DFT results

The Sc(Si)–H(i) center in 4H-silicon carbide (P63mc, hexagonal) (lowest formation energy configuration for each q) was studied in DD-r2SCAN (remark: not checked against measurements), where its lowest eigenvalue of the elastic dipole tensor in charge state 0 (positive for lattice expansion) equals 12.2 eV, its intermediate principal elastic dipole component, charge 0 (sign convention: positive = expansive) equals 17.4 eV and its largest principal value of the elastic dipole tensor in charge state 0 (positive for lattice expansion) equals 18.8 eV. The P(Si)–Sn(Si) center in low quartz (silica) (lowest formation energy configuration for each q) was studied in HSE06 (remark: not checked against measurements), where its lowest principal value of the defect elastic dipole, q = +1, Fermi energy at the valence-band maximum (expansion positive) equals -4.4 eV, its intermediate principal double-force moment of the defect (elastic dipole, positive = expansive), charge +1, Fermi level at the top of the valence band equals 1.1 eV and its largest elastic dipole eigenvalue at charge +1, Fermi energy at the valence-band maximum (positive if the lattice expands) equals 3.6 eV. Within r2SCAN, the Zn(Si)–F(i) center in diamond cubic silicon (lowest formation energy configuration for each q) is found to have a lowest eigenvalue of the elastic dipole tensor in charge state 0 (positive for lattice expansion) of 1.3 eV, an intermediate principal elastic dipole component, charge 0 (sign convention: positive = expansive) of 9.2 eV and a largest principal value of the elastic dipole tensor in charge state 0 (positive for lattice expansion) of 16.1 eV. Mg(Ge) in quartz-type germanium dioxide (lowest formation energy configuration for each q) was studied in DD-r2SCAN (remark: the supercell may bias an open shell's anisotropy; not checked against measurements), where its lowest principal value of the defect elastic dipole, q = -1, Fermi energy at the valence-band maximum (expansion positive) equals 0.2 eV, its intermediate principal double-force moment of the defect (elastic dipole, positive = expansive), charge -1, Fermi level at the top of the valence band equals 0.4 eV and its largest elastic dipole eigenvalue at charge -1, Fermi energy at the valence-band maximum (positive if the lattice expands) equals 5.2 eV. The N(O)–Sr(Hf) center in polar orthorhombic hafnium oxide (Pca21, orthorhombic) (lowest formation energy configuration for each q) was studied in DD-r2SCAN (remark: not checked against measurements), where its lowest principal value of the defect elastic dipole, q = -1, Fermi energy at the valence-band maximum (expansion positive) equals 13.6 eV, its intermediate principal double-force moment of the defect (elastic dipole, positive = expansive), charge -1, Fermi level at the top of the valence band equals 21.4 eV and its largest elastic dipole eigenvalue at charge -1, Fermi energy at the valence-band maximum (positive if the lattice expands) equals 24.6 eV. Within HSE06, Fe on Ga's site next to Li on Ga's site in wurtzite GaN (P63mc) (in its lowest form at each charge) (remark: the spin is unsure; not checked against measurements) is found to have a lowest eigenvalue of the elastic dipole tensor in charge state 0 (positive for lattice expansion) of 1.1 eV, an intermediate principal elastic dipole component, charge 0 (sign convention: positive = expansive) of 3.3 eV and a largest principal value of the elastic dipole tensor in charge state 0 (positive for lattice expansion) of 5.6 eV. The Sr(Hf)–H(i) center in ordered Hf0.5Zr0.5O2 (Pc, monoclinic) (alloy with ordered site occupancies, energetically preferred defect structure taken separately for each charge) was studied in r2SCAN (remark: not checked against measurements), where its lowest principal value of the defect elastic dipole, q = -1, Fermi energy at the valence-band maximum (expansion positive) equals 16.0 eV, its intermediate principal double-force moment of the defect (elastic dipole, positive = expansive), charge -1, Fermi level at the top of the valence band equals 21.8 eV and its largest elastic dipole eigenvalue at charge -1, Fermi energy at the valence-band maximum (positive if the lattice expands) equals 22.8 eV. The Ga(Zn)–Li(Zn) center in wurtzite zinc oxide (P63mc, hexagonal) (lowest formation energy configuration for each q) was studied in DD-r2SCAN (remark: not checked against measurements), where its lowest eigenvalue of the elastic dipole tensor in charge state 0 (positive for lattice expansion) equals -3.9 eV, its intermediate principal elastic dipole component, charge 0 (sign convention: positive = expansive) equals -3.7 eV and its largest principal value of the elastic dipole tensor in charge state 0 (positive for lattice expansion) equals -3.6 eV. The O(As)–Si(Ga) center in ZB gallium arsenide (lowest formation energy configuration for each q) was studied in r2SCAN, where its lowest principal value of the defect elastic dipole, q = +2, Fermi energy at the valence-band maximum (expansion positive) equals -7.4 eV, its intermediate principal double-force moment of the defect (elastic dipole, positive = expansive), charge +2, Fermi level at the top of the valence band equals 2.2 eV and its largest elastic dipole eigenvalue at charge +2, Fermi energy at the valence-band maximum (positive if the lattice expands) equals 2.9 eV. Ta on Sn's site in rutile SnO2 (P42/mnm) (in its lowest form at each charge) was studied in HSE06 (remark: not checked against measurements), where its lowest principal value of the defect elastic dipole, q = +1, Fermi energy at the valence-band maximum (expansion positive) equals -5.3 eV, its intermediate principal double-force moment of the defect (elastic dipole, positive = expansive), charge +1, Fermi level at the top of the valence band equals -3.8 eV and its largest elastic dipole eigenvalue at charge +1, Fermi energy at the valence-band maximum (positive if the lattice expands) equals -0.5 eV. Ni(Ge) in germanium-I (lowest formation energy configuration for each q) was studied in DD-r2SCAN (remark: the spin is unsure), where its lowest eigenvalue of the elastic dipole tensor in charge state 0 (positive for lattice expansion) equals -7.1 eV, its intermediate principal elastic dipole component, charge 0 (sign convention: positive = expansive) equals -1.5 eV and its largest principal value of the elastic dipole tensor in charge state 0 (positive for lattice expansion) equals -1.5 eV. The Be(Ga)–Si(Ga) center in β-gallium oxide (C2/m, monoclinic) (lowest formation energy configuration for each q) was studied in r2SCAN (remark: not checked against measurements), where its lowest eigenvalue of the elastic dipole tensor in charge state 0 (positive for lattice expansion) equals -17.0 eV, its intermediate principal elastic dipole component, charge 0 (sign convention: positive = expansive) equals -15.4 eV and its largest principal value of the elastic dipole tensor in charge state 0 (positive for lattice expansion) equals -11.1 eV. Interstitial Rh in alpha-Al2O3 (R-3c) (in its lowest form at each charge) was studied in r2SCAN (remark: the supercell may bias an open shell's anisotropy; not checked against measurements), where its lowest principal value of the defect elastic dipole, q = +1, Fermi energy at the valence-band maximum (expansion positive) equals 22.7 eV, its intermediate principal double-force moment of the defect (elastic dipole, positive = expansive), charge +1, Fermi level at the top of the valence band equals 22.7 eV and its largest elastic dipole eigenvalue at charge +1, Fermi energy at the valence-band maximum (positive if the lattice expands) equals 36.3 eV. Within DD-r2SCAN, Ir(Ga) in cubic gallium phosphide (lowest formation energy configuration for each q) (remark: not checked against measurements) is found to have a lowest principal value of the defect elastic dipole, q = +1, Fermi energy at the valence-band maximum (expansion positive) of -3.7 eV, an intermediate principal double-force moment of the defect (elastic dipole, positive = expansive), charge +1, Fermi level at the top of the valence band of -3.5 eV and a largest elastic dipole eigenvalue at charge +1, Fermi energy at the valence-band maximum (positive if the lattice expands) of 2.7 eV. The Ca(Y)–Si(Y) center in cubic yttrium oxide (Ia-3, cubic) (lowest formation energy configuration for each q) was studied in DD-r2SCAN (remark: the pair may not be bound; not checked against measurements), where its lowest principal value of the defect elastic dipole, q = -2, Fermi energy at the valence-band maximum (expansion positive) equals -3.6 eV, its intermediate principal double-force moment of the defect (elastic dipole, positive = expansive), charge -2, Fermi level at the top of the valence band equals -1.4 eV and its largest elastic dipole eigenvalue at charge -2, Fermi energy at the valence-band maximum (positive if the lattice expands) equals 14.9 eV. Within DD-r2SCAN, Be on C's site next to interstitial H in C (Fd-3m) (in its lowest form at each charge) is found to have a lowest principal value of the defect elastic dipole, q = -1, Fermi energy at the valence-band maximum (expansion positive) of 12.0 eV, an intermediate principal double-force moment of the defect (elastic dipole, positive = expansive), charge -1, Fermi level at the top of the valence band of 18.7 eV and a largest elastic dipole eigenvalue at charge -1, Fermi energy at the valence-band maximum (positive if the lattice expands) of 21.3 eV. The C(N)–Sc(Al) center in wurtzite aluminum nitride (lowest formation energy configuration for each q) was studied in DD-r2SCAN (remark: not checked against measurements), where its lowest principal value of the defect elastic dipole, q = +3, Fermi energy at the valence-band maximum (expansion positive) equals 10.0 eV, its intermediate principal double-force moment of the defect (elastic dipole, positive = expansive), charge +3, Fermi level at the top of the valence band equals 11.9 eV and its largest elastic dipole eigenvalue at charge +3, Fermi energy at the valence-band maximum (positive if the lattice expands) equals 34.9 eV. Within HSE06, Mg on In's site next to Mo on In's site in bixbyite In2O3 (Ia-3) (in its lowest form at each charge) (remark: not checked against measurements) is found to have a lowest principal value of the defect elastic dipole, q = +2, Fermi energy at the valence-band maximum (expansion positive) of -6.7 eV, an intermediate principal double-force moment of the defect (elastic dipole, positive = expansive), charge +2, Fermi level at the top of the valence band of -6.1 eV and a largest elastic dipole eigenvalue at charge +2, Fermi energy at the valence-band maximum (positive if the lattice expands) of -5.4 eV. F on O's site next to Y on Zr's site in monoclinic ZrO2 (P21/c) (in its lowest form at each charge) was studied in r2SCAN (remark: not checked against measurements), where its lowest eigenvalue of the elastic dipole tensor in charge state 0 (positive for lattice expansion) equals 4.6 eV, its intermediate principal elastic dipole component, charge 0 (sign convention: positive = expansive) equals 7.5 eV and its largest principal value of the elastic dipole tensor in charge state 0 (positive for lattice expansion) equals 11.1 eV. Ni on Mg's site in MgO (Fm-3m) (in its lowest form at each charge) was studied in DD-r2SCAN (remark: the supercell may bias an open shell's anisotropy; not checked against measurements), where its lowest principal value of the defect elastic dipole, q = -1, Fermi energy at the valence-band maximum (expansion positive) equals 1.7 eV, its intermediate principal double-force moment of the defect (elastic dipole, positive = expansive), charge -1, Fermi level at the top of the valence band equals 6.1 eV and its largest elastic dipole eigenvalue at charge -1, Fermi energy at the valence-band maximum (positive if the lattice expands) equals 6.1 eV. Within r2SCAN, Be on B's site next to a vacancy of N in BN (F-43m) (in its lowest form at each charge) (remark: not checked against measurements) is found to have a lowest eigenvalue of the elastic dipole tensor in charge state 0 (positive for lattice expansion) of -2.0 eV, an intermediate principal elastic dipole component, charge 0 (sign convention: positive = expansive) of 2.8 eV and a largest principal value of the elastic dipole tensor in charge state 0 (positive for lattice expansion) of 2.8 eV.